Calculated properties

orthorhombic Nb3V2Cr (Cmmm, orthorhombic), (001) biaxial strain, ε = +3.6%
functional: HSE06
density of states within about 0.2 eV of the Fermi level: 0.884 states/eV per atom
energy relative to the unstrained cell: 33.82 meV/atom
mean in-plane stress, positive in tension: 10.11 GPa